Simulation summary

Q: What does HSE06 give for Ga3InP2Sb2 [#5] (remark: doubtful: it includes the strain energy of another functional's geometry)?
A: The enthalpy of formation is -0.3 eV/atom.

Task: estimate the AM05 result for NiPRu [#189] (remark: doubtful: it includes the strain energy of another functional's geometry).
Answer: enthalpy of formation -0.6 eV/atom

Q: What does SCAN give for InScTe2 [#194] (remark: doubtful: it includes the strain energy of another functional's geometry)?
A: The enthalpy of formation is -0.9 eV/atom.

Task: estimate the HSE06 result for IrTaZr2 [#131].
Answer: enthalpy of formation -0.5 eV/atom